{"compound": "O vacancy near where Al₂O₃ meets the cation-terminated (001) face of In₀.₅Ga₀.₅As", "system": "2.0 Å into the amorphous Al2O3 from interface 1, the upper cation-terminated (001) face of In0.5Ga0.5As against Al2O3, total charge +1, reaction: H in the O vacancy → the vacancy + H on a nearby anion", "method": "r²SCAN", "remark": "one path at one site in one model; the reactants have a lower arrangement; not checked against measurements", "activation barrier in the forward direction [eV]": 0.69}
{"compound": "polar orthorhombic (Pca21) ZrO2 with Y on 12.5% of the cation sites and compensating vacancies on 3.12% of the O sites", "system": "stress-free, one quasi-random Zr28Y4O62 cell, single domain, axis 1 the long one and 3 along the polarization as counted from fluorite", "method": "r²SCAN", "remark": "not checked against measurements; a more distorted form of the stress-free polar phase is lower", "e33 [C m⁻²]": -0.84, "e31 [C m⁻²]": -0.59, "e32 [C m⁻²]": -1.20, "e15 [C m⁻²]": -0.02, "e24 [C m⁻²]": 0.76}